Simulation summary

Mn$_{3}$CoB$_{4}$ (manganese cobalt boride) (space group Pm) was studied in DFT (r2SCAN), where its shear modulus of elasticity equals 176 GPa and its E-modulus equals 430 GPa.